1. Si$_{4}$Ge$_{3}$C [P$\bar{4}$3m], neutral C$_\text{i}$ defect, 32-atom supercell: DFT (LDA) density of states within about 0.4 eV of the Fermi level 0.203 states/eV per atom
2. Hf$_{3}$TaC$_{4}$ [R$\bar{3}$m], B$_\text{C}$ defect (next to 6 Hf), substituted fraction x = 1/16: optB86b-vdW density of states within about 0.4 eV of the Fermi level 0.222 states/eV per atom